{"formula": "HfZrO4", "sg": "P-1", "case": "Ga on Hf's site, an ordered alloy", "xc": "DD-RSH-CAM", "remark": "this charge state isn't settled", "dNN(Ga–O) at q = +1 [Å]": 1.90, "off-centre displacement of the Ga atom at charge +1 [Å]": 0.18, "dNN(Ga–O) at q = -1 [Å]": 1.92, "off-centre displacement of the Ga atom at charge -1 [Å]": 0.18, "dNN(Ga–O) at q = -2 [Å]": 1.90, "off-centre displacement of the Ga atom at charge -2 [Å]": 0.35}